First-principles data

With PW91, we obtain for TaW$_2$MoN$_4$ (P3m1, #156) ((0001) plane strained biaxially by +2.4%, remaining dimensions unchanged) a density of states within about 0.2 eV of the Fermi energy of 0.734 states/eV per atom.